First-principles data

With PBEsol on r2SCAN geometries, we obtain for substitutional Fe on the Ti site at the maximum of the generalized stacking fault energy (GSFE) curve for 1/3[-12-10] slip on the (10-10) plane in titanium in P63/mmc, #194 (remark: not checked against measurements; this method finds another magnetic state) an E_seg at the site nearest the fault plane, negative for binding of -0.062 eV and a segregation energy at the lowest-energy site near the fault (negative = bound) of -0.323 eV.

Calculations on Co on Ru's site at the coherent twin boundary on (10-11) in Ru in P63/mmc with DFT (r2SCAN) (remark: not checked against measurements) yield an E_seg at the tighter in-plane site of the fault, negative for binding of -0.380 eV.